Computed values

LDA gives a two-dimensional structure of Hg4TeSO8 (#3) (1 ML) an electron affinity (EA) of 4.90 eV.